DFT results

CsIrP (P4/nmm)
functional: r2SCAN+rVV10
magnetisation: 0.032 T
spin polarisation at Fermi level: 1 %

K4Cu3PdF12 (Im-3m, no. 229)
functional: r²SCAN
magnetisation: 0.043 T
spin polarisation at Fermi level: -100 %

Li4FeSi2O7 (Cc)
functional: r2SCAN+U
magnetisation: 0.33 T

Pd12Pt5Ag (C2/m, no. 12)
functional: r²SCAN
magnetisation: 0.28 T
spin polarisation at Fermi level: -40 %

RbPt(PO4)2 (P-3)
functional: r²SCAN
magnetisation: 0.067 T
spin polarisation at Fermi level: -67 %

HgCo(SeCN)4 (I-4)
functional: r²SCAN
magnetisation: 0.11 T

Rh2Pt8Sb (C2/m, no. 12)
functional: r²SCAN
magnetisation: 0.23 T
spin polarisation at Fermi level: -9 %

VPd8Pt2 (C2/m, no. 12)
functional: r²SCAN
magnetisation: 0.012 T
spin polarisation at Fermi level: 34 %

Eu4OI6 (P63mc)
functional: r2SCAN+rVV10
magnetisation: 0.89 T

Cs2Au2NpTe4 (C2/m, no. 12)
functional: r2SCAN+rVV10
magnetisation: 0.12 T
spin polarisation at Fermi level: 2 %

Pd3VTe4 (P-43m, no. 215)
functional: r2SCAN+rVV10
magnetisation: 0.089 T
spin polarisation at Fermi level: 32 %

TaNbVRu (F-43m, no. 216)
functional: r²SCAN
magnetisation: 0.14 T
spin polarisation at Fermi level: -71 %

Nb3Fe7CoAl (P3m1, no. 156)
functional: r²SCAN
magnetisation: 1.20 T
spin polarisation at Fermi level: 40 %

V3Fe (Fm-3m, no. 225)
functional: r²SCAN
magnetisation: 0.16 T
spin polarisation at Fermi level: -58 %

Na2Cr2US6 (C2/m)
functional: r²SCAN
magnetisation: 0.40 T

WNiRh6 (C2/m, no. 12)
functional: r²SCAN
magnetisation: 0.078 T
spin polarisation at Fermi level: -9 %

Mg2NiAg (P4/mmm)
functional: r²SCAN
magnetisation: 0.045 T
spin polarisation at Fermi level: -14 %

C10H14CuN4O12 (P-1)
functional: r2SCAN+rVV10
magnetisation: 0.032 T

RbV(SO4)2 (R-3)
functional: r2SCAN+U
magnetisation: 0.14 T

Np2H2Br3Cl (P3m1, no. 156)
functional: r2SCAN+rVV10
magnetisation: 0.25 T

Ta6CrFe5 (Cmmm)
functional: r²SCAN
magnetisation: 0.28 T
spin polarisation at Fermi level: 62 %

Li2Ti2Ir2GaSi (P-4m2, no. 115)
functional: r²SCAN
magnetisation: 0.031 T
spin polarisation at Fermi level: -12 %

BaRuSi (Cmcm, no. 63)
functional: r2SCAN+rVV10
magnetisation: 0.020 T
spin polarisation at Fermi level: 9 %

KBa2TeO6 (P21/c, no. 14)
functional: r²SCAN
magnetisation: 0.069 T
spin polarisation at Fermi level: -100 %

NaAmO2 (I41/amd)
functional: r²SCAN
magnetisation: 1.18 T
spin polarisation at Fermi level: 100 %

Sc12FeAl3 (Cmmm, no. 65)
functional: r²SCAN
magnetisation: 0.066 T
spin polarisation at Fermi level: 0.0 %

SrCa3Zn (Cm, no. 8)
functional: r²SCAN
magnetisation: 0.007 T
spin polarisation at Fermi level: -23 %

Ca2AlRhO6 (P21/c, no. 14)
functional: r²SCAN
magnetisation: 0.22 T
spin polarisation at Fermi level: -100 %

FePdPt2 (R3m, no. 160)
functional: r²SCAN
magnetisation: 0.83 T
spin polarisation at Fermi level: -49 %

TlMn3(CO3)4 (R32, no. 155)
functional: r2SCAN+U
magnetisation: 0.72 T
spin polarisation at Fermi level: 96 %

Sc12Mn5C15 (P-62m)
functional: r²SCAN
magnetisation: 0.069 T
spin polarisation at Fermi level: -56 %

NbFeCo2 (P4/mmm)
functional: r²SCAN
magnetisation: 1.42 T
spin polarisation at Fermi level: 2 %